formula; case; functional; remark; 0 K dissociation energy [eV]
gas-phase dissociation SnMe3(Me-amd)⁻ (rearranged) → SnMe2(Me-amd)⁻ (rearranged) + CH3; Me-amd: N,N'-dimethylacetamidinato; ωB97M-V//ωB97X-D3(BJ); "not checked against measurements; the ion is at best metastable"; 0.62
the gas-phase dissociation BHMe⁻ → BH⁻ + CH3; -; ωB97M-V//ωB97X-D3(BJ); not checked against measurements; 3.47
gas-phase reaction NbF2Cl3⁻ → NbFCl3 + F⁻; -; ωB97M-V//ωB97X-D3(BJ); not checked against measurements; 4.54
the gas-phase dissociation GeCl3(OiPr)⁺ → GeCl2(OiPr)⁺ + Cl; -; ωB97M-V//ωB97X-D3(BJ); "not checked against measurements; the ion is at best metastable"; 1.85
gas-phase dissociation IrCp(SMe2)⁺ → Ir(SMe2) + Cp⁺; -; ωB97M-V//ωB97X-D3(BJ); not checked against measurements; 5.96
gas-phase dissociation Mg(OH)(OiPr)⁻ → Mg(OiPr)⁻ + OH; -; ωB97M-V//ωB97X-D3(BJ); not checked against measurements; 3.63
gas-phase reaction SnH(NH2)2⁻ → Sn(NH2)2 + H⁻; -; ωB97M-V//ωB97X-D3(BJ); not checked against measurements; 2.15
gas-phase dissociation RuMeCl3⁺ → RuCl3 + CH3⁺; -; ωB97M-V//ωB97X-D3(BJ); not checked against measurements; 2.55